Computed values

1. bare W(110), reaction Hf(NMe2)4 → Hf(NMe2)3* + NMe2* (Hf(NMe2)4 = tetrakis(dimethylamido)hafnium) at a full inhibitor layer of butylamine (bound by BuNH2 → C4H10N* + ½ H2; 6.1 per nm²), less one molecule per cell,, 1.48 nm² cell, gas at 10 Pa: transition-state theory on r2SCAN+rVV10 (remark: not checked against measurements; from a constrained structure, not a true saddle; with estimated vibrations) log10 of the prefactor of the reaction from the adsorbed state in s⁻¹ at 250 °C 8.2, log10 of the forward rate constant from the adsorbed state (s⁻¹) at 250 °C -52.2
2. clean Cu(111), reaction Ru(dmbd)(CO)3 → Ru(dmbd)(CO)2* + CO* (Ru(dmbd)(CO)3 = tricarbonyl(2,3-dimethylbutadiene)ruthenium) at a full inhibitor layer of pyridine (bound by pyridine → C5H4N* + ½ H2; 4.7 per nm²), 1.48 nm² supercell, gas pressure 10 Pa: transition-state theory on r2SCAN+rVV10 (remark: not checked against measurements; from a constrained structure, not a true saddle; with estimated vibrations) log10 of the prefactor of the reaction from the adsorbed state in s⁻¹ at 250 °C 11.1, log10 of the forward rate constant from the adsorbed state (s⁻¹) at 250 °C -22.9
3. amorphous Al2O3 film surface with an areal OH density of 7.2/nm², reaction [C5H7O2]* + MoO2Cl2 → Cl* + [C5H7O2]MoO2Cl* at a full inhibitor layer of acetylacetone (enol) (bound by Hacac + OH* → C5H7O2* + H2O; 3.6 per nm²), 1.11 nm² supercell, gas pressure 10 Pa: transition-state theory on r2SCAN+rVV10 (remark: not checked against measurements; from a constrained structure, not a true saddle; one patch of a glass that a learned potential made; the slab has a lower form; with estimated vibrations) log10 of the prefactor of the reaction from the adsorbed state in s⁻¹ at 400 °C 12.1, log10 of the forward rate constant from the adsorbed state (s⁻¹) at 400 °C 3.9
4. pristine TiN(100), reaction IiPr → C9H15N2* + H* (by C-H scission, with the H going to the surface's N; IiPr = 1,3-diisopropylimidazol-2-ylidene), 1.16 nm² supercell, gas pressure 10 Pa: transition-state theory on r2SCAN+rVV10 (remark: this method missed its lab check on sticking probabilities; crowded by its periodic images; with estimated vibrations) log10 of the prefactor of the reaction from the adsorbed state in s⁻¹ at 250 °C 12.2, log10 of the forward rate constant from the adsorbed state (s⁻¹) at 250 °C 3.1
5. amorphous Si3N4 with 4.3×10¹⁴ cm⁻² NH2 and 4.3×10¹⁴ cm⁻² NH, reaction [CH3O3S]* + HfCp(NMe2)3 → NMe2* + [CH3O3S]Hf(C5H5)(NMe2)2 (HfCp(NMe2)3 = (cyclopentadienyl)tris(dimethylamido)hafnium) at a full inhibitor layer of methanesulfonic acid (bound by MeSO3H + NH2* → CH3SO3* + NH3; 3.4 per nm²), 1.16 nm² supercell, gas pressure 10 Pa: transition-state theory on r2SCAN+rVV10 (remark: not checked against measurements; from a constrained structure, not a true saddle; its edge-sharing tetrahedra may be unusually reactive; one patch of a glass that a learned potential made; the slab has a lower form; with estimated vibrations) log10 of the prefactor of the reaction from the adsorbed state in s⁻¹ at 250 °C 11.0, log10 of the forward rate constant from the adsorbed state (s⁻¹) at 250 °C -27.9
6. amorphous SiO2 film surface with an areal OH density of 4.1/nm², reaction O-H* + Ru(tmm)(CO)3 → O-Ru(CO)3(tmm·H)* (Ru(tmm)(CO)3 = tricarbonyl(trimethylenemethane)ruthenium) at a full inhibitor layer of trimethoxy(propyl)silane (bound by Si(nPr)(OMe)3 + H* → SiC5H13O2* + CH4O; 2.8 per nm²), 1.45 nm² supercell, gas pressure 10 Pa: transition-state theory on r2SCAN+rVV10 (remark: not checked against measurements; an upper limit; from a constrained structure, not a true saddle; one patch of a glass that a learned potential made; the slab has a lower form; the true top may be higher; with estimated vibrations) log10 of the prefactor of the reaction from the adsorbed state in s⁻¹ at 250 °C 11.9, log10 of the forward rate constant from the adsorbed state (s⁻¹) at 250 °C -9.4
7. clean Mo(110), reaction MoO2Cl2 → MoO2Cl* + Cl* at a full inhibitor layer of methanesulfonic acid (bound by MeSO3H → CH3SO3* + ½ H2; 5.9 per nm²), 1.54 nm² supercell, gas pressure 10 Pa: transition-state theory on r2SCAN+rVV10 (remark: not checked against measurements; from a constrained structure, not a true saddle; the inhibitors move aside, over an unknown barrier; the top may be a constrained point on the way into the layer; with estimated vibrations) log10 of the prefactor of the reaction from the adsorbed state in s⁻¹ at 400 °C 13.9, log10 of the forward rate constant from the adsorbed state (s⁻¹) at 400 °C 4.4
8. amorphous HfO2 film surface with an areal OH density of 6.7/nm², reaction O-[C6H15Si]* + HfCp(NMe2)3 → O-Hf(C5H5)(NMe2)2* + [C6H15Si]NMe2 (HfCp(NMe2)3 = (cyclopentadienyl)tris(dimethylamido)hafnium) at a full inhibitor layer of butyl(dimethylamino)dimethylsilane (bound by SiMe2(nBu)(NMe2) + H* → SiC6H15* + C2H7N; 2.5 per nm²), less one molecule per cell,, 1.19 nm² supercell, gas pressure 10 Pa: transition-state theory on r2SCAN+rVV10 (remark: not checked against measurements; from a constrained structure, not a true saddle; one patch of a glass that a learned potential made; with estimated vibrations) log10 of the prefactor of the reaction from the adsorbed state in s⁻¹ at 250 °C 9.4, log10 of the forward rate constant from the adsorbed state (s⁻¹) at 250 °C -25.5
9. H-terminated Si(100)-(2×1), one H per surface dimer atom, reaction Si-H* + Hf(MeCp)2Me(OMe) → Si-Me* + HfH(MeCp)2(OMe) (Hf(MeCp)2Me(OMe) = methoxo(methyl)bis(methylcyclopentadienyl)hafnium), 1.18 nm² supercell, gas pressure 10 Pa: transition-state theory on r2SCAN+rVV10 (remark: this method missed its lab check on sticking probabilities; with estimated vibrations) log10 of the prefactor of the reaction from the adsorbed state in s⁻¹ at 250 °C 11.9, log10 of the forward rate constant from the adsorbed state (s⁻¹) at 250 °C -1.8
10. clean Ru(0001), reaction Ta(NMe2)5 → Ta(NMe2)4* + NMe2* (Ta(NMe2)5 = pentakis(dimethylamido)tantalum) at a full inhibitor layer of acetic acid (bound by AcOH → C2H3O2* + ½ H2; 7.6 per nm²), less one molecule per cell,, 1.57 nm² supercell, gas pressure 10 Pa: transition-state theory on r2SCAN+rVV10 (remark: not checked against measurements; a surface atom is drawn up, over an unknown barrier; from a constrained structure, not a true saddle; with estimated vibrations) log10 of the prefactor of the reaction from the adsorbed state in s⁻¹ at 250 °C 9.0, log10 of the forward rate constant from the adsorbed state (s⁻¹) at 250 °C -55.9
11. Cu2O(100) with a bridging OH density of 5.6 nm⁻², as a model of the native oxide on Cu, reaction [C4H9O3P]H* + HfCl4 → [C4H9O3P]HfCl3* + HCl at a full inhibitor layer of butylphosphonic acid (bound by BuPO3H2 + OH* → PC4H10O3* + H2O; 5.6 per nm²), less one molecule per cell,, 1.43 nm² supercell, gas pressure 10 Pa: transition-state theory on r2SCAN+rVV10 (remark: not checked against measurements; from a constrained structure, not a true saddle; the reference layer relaxed to a lower form; with estimated vibrations) log10 of the prefactor of the reaction from the adsorbed state in s⁻¹ at 250 °C 12.5, log10 of the forward rate constant from the adsorbed state (s⁻¹) at 250 °C -0.5
12. amorphous TiO2 with 4.1 OH per nm², reaction Ru(tmm)(CO)3 → Ru(tmm)(CO)2* + CO (Ru(tmm)(CO)3 = tricarbonyl(trimethylenemethane)ruthenium) at a full inhibitor layer of butanethiol (bound by BuSH + OH* → C4H9S* + H2O; 2.7 per nm²), 1.46 nm² cell, gas at 10 Pa: transition-state theory on r2SCAN+rVV10 (remark: not checked against measurements; one patch of a glass that a learned potential made; with estimated vibrations) log10 of the prefactor of the reaction from the adsorbed state in s⁻¹ at 250 °C 12.7, log10 of the forward rate constant from the adsorbed state (s⁻¹) at 250 °C -6.3
13. hydroxylated ZrO2(-111) in the monoclinic phase, with 4.5 bridging OH/nm², reaction O-H* + HfCl4 → O-HfCl3* + HCl at a full inhibitor layer of butanal (bound by butanal + H* → C4H9O*; 3.0 per nm²), 1.33 nm² supercell, gas pressure 10 Pa: transition-state theory on r2SCAN+rVV10 (remark: not checked against measurements; a lower path may exist; from a constrained structure, not a true saddle; the top may be a constrained point on the way into the layer; with estimated vibrations) log10 of the prefactor of the reaction from the adsorbed state in s⁻¹ at 250 °C 13.5, log10 of the forward rate constant from the adsorbed state (s⁻¹) at 250 °C 0.0
14. model native oxide of Mo: a-MoO3, 4.1 OH nm⁻², reaction O-[C3H9Si]* + Hf(NMe2)4 → O-Hf(NMe2)3* + [C3H9Si]NMe2 (Hf(NMe2)4 = tetrakis(dimethylamido)hafnium) at a full inhibitor layer of (dimethylamino)trimethylsilane (bound by SiMe3(NMe2) + H* → SiC3H9* + C2H7N; 2.7 per nm²), 1.46 nm² supercell, gas pressure 10 Pa: transition-state theory on r2SCAN+rVV10 (remark: not checked against measurements; a structure isn't fully relaxed; from a constrained structure, not a true saddle; one patch of a glass that a learned potential made; with estimated vibrations) log10 of the prefactor of the reaction from the adsorbed state in s⁻¹ at 250 °C 11.8, log10 of the forward rate constant from the adsorbed state (s⁻¹) at 250 °C -9.9
15. amorphous Ta2O5 film surface with an areal OH density of 4.7/nm², reaction O-H* + Ru(PhEt)(Et-chd) → O-Ru(Et-chd)(PhEt·H)* (Ru(PhEt)(Et-chd) = (1-ethyl-1,4-cyclohexadiene)(ethylbenzene)ruthenium), 1.27 nm² supercell, gas pressure 10 Pa: transition-state theory on r2SCAN+rVV10 (remark: this method missed its lab check on sticking probabilities; a lower path may exist; one patch of a glass that a learned potential made; the slab has a lower form; with estimated vibrations) log10 of the prefactor of the reaction from the adsorbed state in s⁻¹ at 250 °C 12.3, log10 of the forward rate constant from the adsorbed state (s⁻¹) at 250 °C 1.9
16. AlN(0001) with 3/4 ML NH2 and 1/4 ML NH3 on the top-layer Al atoms, reaction N-H* + Ru(C6H6)(chd) → N-Ru(chd)(C6H6·H)* (Ru(C6H6)(chd) = (benzene)(1,3-cyclohexadiene)ruthenium), 1.00 nm² supercell, gas pressure 10 Pa: transition-state theory on r2SCAN+rVV10 (remark: this method missed its lab check on sticking probabilities; a higher saddle may lie on the way; a lower path may exist; the polar slab has an unscreened field; with estimated vibrations) log10 of the prefactor of the reaction from the adsorbed state in s⁻¹ at 250 °C 11.7, log10 of the forward rate constant from the adsorbed state (s⁻¹) at 250 °C -20.7